Task: estimate the DFT-PBEsol result for Sc3CoIn (P6_3/mmc, No. 194).
Answer: DOS near E_F (about ±0.4 eV) 0.854 states/eV per atom

Q: What does r²SCAN+rVV10 give for a neutral vacant zinc site (site 1 of 3) in Pd4AuZn5 (P4/mmm, No. 123) (40-atom cell)?
A: The DOS near E_F (about ±0.4 eV) is 0.253 states/eV per atom.

Task: estimate the DFT-HSE06 result for a neutral Ga-on-Pt antisite (next to 4 Hf and 8 Pt) in HfPt6Ga (P4/mmm) (32-atom cell).
Answer: DOS near E_F (about ±0.4 eV) 0.246 states/eV per atom

Task: estimate the DFT (LDA) result for TiPd2 (I4/mmm, No. 139).
Answer: DOS near E_F (about ±0.4 eV) 0.660 states/eV per atom

Q: What does WC give for a copper substitutional on palladium (11-fold site) in Pd2P (P31m, No. 157) (1 in 18)?
A: The DOS near E_F (about ±0.4 eV) is 0.503 states/eV per atom.

Q: What does DFT-r2SCAN give for a titanium substitutional on niobium in NbRuCu (I4mm, No. 107) (1 in 9)?
A: The DOS near E_F (about ±0.4 eV) is 0.461 states/eV per atom.

Q: What does DFT-r2SCAN give for a ruthenium substitutional on iridium in Y5Ir2 (P-1, No. 2) (1 in 8)?
A: The DOS near E_F (about ±0.4 eV) is 0.919 states/eV per atom.

Task: estimate the DFT-PBEsol result for the neutral barium self-interstitial in BaScIrO6 (P312, No. 149) (27-atom cell).
Answer: DOS near E_F (about ±0.4 eV) 0.395 states/eV per atom, near-E_F spin polarization 50.32 %, total spin magnetic moment of the cell 7.985 μ_B and largest local magnetic moment (spin contribution) 1.109 μ_B

Q: What does PBEsol+SOC give for rutile VO2?
A: The DOS near E_F (about ±0.4 eV) is 0.547 states/eV per atom, the largest local magnetic moment (spin contribution) is 1.012 μ_B and the max. abs. orbital moment on a single atom is 0.021 μ_B.

Task: estimate the r²SCAN+rVV10+SOC result for a platinum substitutional on indium in alpha′-Ag3In (1 in 8).
Answer: DOS near E_F (about ±0.4 eV) 0.288 states/eV per atom

Task: estimate the r²SCAN+SOC result for a neutral Mo vacancy in WMoPt2 (P4/mmm) (32-atom cell) (remark: doubtful: the average over energy may be far from the value at the Fermi level itself, and can even change the other way).
Answer: DOS near E_F (about ±0.4 eV) 0.694 states/eV per atom

Task: estimate the DFT-PBEsol result for a lead substitutional on silicon (next to 4 Mn and 1 Si) in MnFeSi4 (P4/mmm, No. 123) (1 in 36).
Answer: DOS near E_F (about ±0.4 eV) 0.529 states/eV per atom, near-E_F spin polarization -7.64 % and largest local magnetic moment (spin contribution) 0.423 μ_B